First-principles data

* NiPd (C2/m, #12): DFT (r2SCAN) density of states within about 0.2 eV of the Fermi level 0.923 states/eV per atom, spin polarisation near the Fermi level -70.36 %, largest spin moment on one atom 0.985 μB
* Ta2H (C2/m): vdW-DF-cx density of states within about 0.2 eV of the Fermi level 0.527 states/eV per atom, mean Fermi velocity 5.405 10⁵ m/s
* MnHfGe (P-62m, #189), +1.5% uniaxial strain along [0001], other dimensions held: WC (remark: doubtful: the result may owe much to the strain of another method's geometry) density of states within about 0.2 eV of the Fermi level 0.940 states/eV per atom, spin polarisation near the Fermi level -31.39 %, largest spin moment on one atom 1.997 μB
* AsGaSe2Te (R3m, #160): vdW-DF-C09 density of states within about 0.2 eV of the Fermi level 0.155 states/eV per atom